Calculated properties

Task: estimate the HSE06 result for InTlNa2Br4 (space group P2/m, No. 10) (uniaxial [100] strain of -3%).
Answer: lattice parameter a 7.460 Å, unit-cell edge length b 4.482 Å, unit cell dimension c 8.070 Å, density ρ 4.452 g/cm^3, average nearest-neighbor distance 3.082 Å and shortest Br–neighbor distance in the first coordination shell 2.994 Å

Task: estimate the HSE06 result for AlGa3P3Sb (space group Cm, No. 8).
Answer: lattice parameter a 13.20 Å, unit-cell edge length b 3.982 Å, unit cell dimension c 6.905 Å, density ρ 4.189 g/cm^3, average nearest-neighbor distance 2.395 Å and interaxial angle β in the conventional cell 100.0 deg

Q: What does HSE06 give for Al2In3P4Sb (space group Imm2, No. 44)?
A: The lattice parameter a is 4.125 Å, the unit-cell edge length b is 4.152 Å, the unit cell dimension c is 29.32 Å, the density ρ is 4.260 g/cm^3, the average nearest-neighbor distance is 2.491 Å and the shortest In–neighbor distance in the first coordination shell is 2.546 Å.

Task: estimate the r2SCAN result for OsCs2O2F4 (space group C2/m, No. 12) (uniaxial [001] strain of -1.2%).
Answer: lattice parameter a 10.71 Å, unit-cell edge length b 6.383 Å, unit cell dimension c 4.927 Å, density ρ 5.564 g/cm^3, average nearest-neighbor distance 2.154 Å and shortest O–neighbor distance in the first coordination shell 1.737 Å

Task: estimate the r2SCAN result for YCuSnSe2S (space group Cc) (+2.4% biaxial strain in the (100) plane).
Answer: lattice parameter a 4.056 Å, unit-cell edge length b 13.51 Å, unit cell dimension c 10.89 Å, density ρ 5.136 g/cm^3, average nearest-neighbor distance 2.496 Å and shortest Cu–neighbor distance in the first coordination shell 2.318 Å

Task: estimate the r2SCAN result for SnSi4GeC4 (space group Cm).
Answer: lattice parameter a 17.38 Å, unit-cell edge length b 3.261 Å, unit cell dimension c 4.786 Å, density ρ 4.470 g/cm^3, average nearest-neighbor distance 1.962 Å and interaxial angle β in the conventional cell 105.5 deg

Task: estimate the r2SCAN result for Cu3AsSe4 (space group P-43m, No. 215) (external pressure of 1.5 GPa).
Answer: lattice parameter a 5.518 Å, density ρ 5.746 g/cm^3, average nearest-neighbor distance 2.378 Å, shortest Se–neighbor distance in the first coordination shell 2.365 Å, largest Se–ligand distance in the first coordination shell 2.467 Å and volumetric change -2.078 %
As measured, Cu3AsSe4 (I-42m) at ambient pressure has a density of 5.61 g/cm³.

Q: What does PBEsol give for 1T-palladium diselenide?
A: The lattice parameter a is 3.749 Å, the unit cell dimension c is 4.722 Å, the density ρ is 7.636 g/cm^3, the average nearest-neighbor distance is 2.515 Å, the shortest Pd–neighbor distance in the first coordination shell is 2.515 Å and the largest Pd–ligand distance in the first coordination shell is 2.515 Å.
Experiment gives PdSe2 (distorted pyrite-type orthorhombic, Pbca) a density of 6.77 g/cm³.